MoCl4 adsorbed on Mo(110) already carrying 10.7 CO adsorbates per square nanometre, 1.12 nm² cell
functional: rev-vdW-DF2
remark: it may split as it lands; a ligand has nearly left the adsorbed molecule
net charge of the adsorbed species by Bader analysis: 0.41 e
work function change upon adsorption, ΔΦ: -0.56 eV
highest harmonic wavenumber of the adsorbate: 421 cm⁻¹

aqueous Si-O bond rupture in the Si(OH)3-OSi(NH2)3 cluster model of Si oxynitride with HF as the etching species, 3 further explicit waters, etchant at 1 mol/L, associative path
functional: ωB97M-V/SMD//B3LYP-D4
remark: this method missed its lab check
contribution of the gas-phase electronic energy to Δ‡G at T = 25 °C: 62.5 kJ/mol
continuum solvation contribution to ΔG‡ at 25 °C: -26.4 kJ/mol
ΔZPE term of the free-energy barrier ΔG‡ at 25 °C: 3.6 kJ/mol
finite-temperature enthalpy correction to the Gibbs free energy barrier (without ZPVE) at 25 °C: -2.4 kJ/mol
−TΔ‡S (25 °C): 4.8 kJ/mol

aqueous reaction of water with the Ta2O5 model cluster TaO(OH)2-OTaO(OH)2 that breaks the Ta–O bond, 1 further explicit water, in pure water, hydrolysis
functional: ωB97M-V/SMD//B3LYP-D4
remark: this method missed its lab check; includes the metal's uptake of water; the metal may hold too few waters; forms with a further bridge, which can be much lower, were left out
ΔGRC relative to isolated reactants (T = 25 °C): -40.3 kJ/mol
G(product complex) − G(separated reactants) at 25 °C: 17.8 kJ/mol

initially bare Si0.5Ge0.5(100), with buckled dimers (p(2×2)), after adsorbing 4.9 Cl per nm², 1.23 nm² cell
functional: r²SCAN+rVV10
remark: one random arrangement of the alloy
Q_Bader (mean, before modification) of surface Ge that ends up bonded to 1 added Cl: 0.03 e
mean net atomic charge (Bader) after modification, surface Ge with 1 added Cl neighbours: 0.35 e
mean length of the intact back bonds to Ge, Si before the modification (surface Ge bonded to 1 Cl of the added atoms): 2.488 Å
mean length of the intact back bonds to Ge, Si after the modification (surface Ge bonded to 1 Cl of the added atoms): 2.442 Å

[Ce(C6H4O2)2(C6H5O2)(OH)]³⁻(aq), roughly octahedral, doublet, ligand bound by 5 phenolic O, protonated at phenolic O; ligand, in any protonation state: catecholate
functional: ωB97M-V/SMD//B3LYP-D4 with no outer waters
HOMO energy: -6.723 eV
E_LUMO (possibly a diffuse state): 0.768 eV
solvation energy ΔE_solv in implicit solvent: -1416.9 kJ/mol
total dipole moment (COM origin): 3.51 D

boron nitride (F-43m, cubic), (Be(B) + V(N)) complex, in its lowest form at each charge
functional: HSE06 hybrid DFT
remark: not checked against measurements
ε(+2/+1) − E_VBM at ΔV/V = -1.5% (hydrostatic): 0.903 eV
ε(+2/+1) − E_VBM at ΔV/V = +1.5% (hydrostatic): 1.108 eV
thermodynamic transition level +2/+1 above the valence band edge for -2% biaxial strain on (001), in the most stable defect orientation: 0.704 eV
thermodynamic transition level +2/+1 above the valence band edge for +2% biaxial strain on (001), in the most stable defect orientation: 1.051 eV
Fermi level above EV at which the stable charge state changes between +2 and +1, for the lowest-energy defect orientation at -1% strain under uniaxial stress along [110]: 0.912 eV
Fermi level above EV at which the stable charge state changes between +2 and +1, for the lowest-energy defect orientation at +1% strain under uniaxial stress along [110]: 1.024 eV

magnesium oxide, Pb(Mg), charge +1, spin 1/2, about Oh symmetry, nucleus: Pb with 6 O at 2.24 Å, part of the defect and with the most spin
functional: HSE06 hybrid DFT
remark: the isotropic part lacks core polarization
A_iso(²⁰⁷Pb): 41607 MHz
b for ²⁰⁷Pb (A∥ = a + 2b): 0.00 MHz

amorphous As2Se3, one NH3 molecule, at one cell's bottleneck, centred 1.48 Å from the nearest atom of the undisturbed glass, closest contact H to Se 2.31 Å, at the transition state
functional: r²SCAN+rVV10
remark: a learned potential made the glass; one of the path's saddles is unconfirmed, so the barrier may be too low; a lower path may be missing
total Bader charge of the molecule: -0.02 e
r_max (longest bond in the molecule): 1.022 angstrom
largest shift in position of a host atom: 1.89 angstrom
distortion energy of the glass matrix: 0.67 eV

bare (0001)-oriented Ru, loss peak (mostly the symmetric C-H stretch of CH3 bonded to O) in the infrared difference spectrum (after less before, reacting groups only, field normal to the surface, 20 cm-1 line width) of the step OMe* → O* + CH3* (earlier: OMe is adsorbed alone), 1.0 nm² cell
functional: r²SCAN+rVV10
remark: such values missed their lab check in r2SCAN+rVV10; the product may have lower forms
harmonic frequency: 3000 cm⁻¹

gas-phase reaction CH3CH2NH2 → CH2NH2 + CH3
functional: PBE0-D3(BJ)
remark: not checked against measurements
molar enthalpy of reaction at 298 K: 333.5 kJ/mol
ΔS at 298 K and 1 bar: 166 J/(mol K)

amorphous In-Ga-Zn-O (In:Ga:Zn = 3:2:1), O atom (bonded to 3 In; 3.69 Å from the defect) at an O vacancy holding one H (charge +1; as H on metal; the missing O was bonded to 2 In, 1 Ga and 1 Zn; nearest metals Ga at 1.9 Å, Zn at 2.1 Å, In at 2.3 Å, In at 2.7 Å and In at 3.2 Å)
functional: HSE06 on r²SCAN geometries
remark: such values missed their lab check; a learned potential made the glass
¹⁷O quadrupole coupling constant (C_Q): 5.39 MHz

indium impurity at the CSL Σ9 (114)[1-10] symmetric tilt boundary in fcc copper, one solute atom per 1.08 nm²
functional: r2SCAN meta-GGA
remark: not checked against measurements
E_seg^FS (substitutional site in bulk Cu → most stable site on either fracture surface, negative = bound): -1.35 eV

amorphous In-Zn oxide (In:Zn = 5:1), In atom (bonded to 6 O; 3.99 Å from the defect) at an O vacancy with one H 4.1 Å away (charge +1; as H on metal; the missing O was bonded to 4 In; the metals nearest to the vacant site are In at 2.2 Å, In at 2.3 Å, In at 2.5 Å, In at 2.7 Å and Zn at 2.9 Å)
functional: r2SCAN meta-GGA
remark: not checked against measurements; a learned potential made the glass; without the cell's charged background, about 0.2 eV higher per unit of positive charge; with the core hole its sign may differ
initial-state indium 1s core-electron binding energy minus its mean value in the film without defects: 0.00 eV
In 1s binding energy shift in the initial-state approximation, relative to the same atom without the defect: -0.15 eV

bare β-Ga2O3(010), ordered monolayer of the amine C6H7N (R-NH2 → RNH2*, R = phenyl), 2.91 molecules per nm², 2 per cell
functional: r²SCAN+rVV10 on rev-vdW-DF2 geometries
remark: this kind of calculation missed its lab check; such changes were mostly too negative
coating-induced work function change Δφ from the vacuum level shift under flat-band conditions: -1.45 eV

orthorhombic Sb2Se3 (Pnma), vanadium (V, which isn't a vacancy) on Sb's site, on the 4c site with 5 Se neighbours at a mean 2.84 Å
functional: r²SCAN+rVV10 with HSE06 band edges
remark: this method missed its lab check on levels
zero-phonon line for hole capture in charge state -1: 0.83 eV
lattice relaxation energy for hole capture by the -1 charge state: 0.20 eV
mean phonon energy Eph for capture of a hole by the -1 charge state: 21 meV
HR factor S, lower limit (h⁺ capture, charge state -1): 9.3
classical hole capture barrier (q = -1): 0.50 eV
emission linewidth at 300 K for hole capture by the -1 charge state: 0.25 eV

Cp(ads) + O(ads) → cyclo[CCHCHCHCH](ads) + OH(ads) on the Rh(100) surface
functional: rev-vdW-DF2
length of the breaking C-H bond in the transition state: 1.62 angstrom
r(H···O) of the newly forming bond in the transition structure: 1.08 angstrom
ν_imag of the transition state (magnitude, slab frozen): 233 cm⁻¹
Q_ads^TS (Bader, net): -0.84 e
ZPE correction to Ea,fwd: -0.09 eV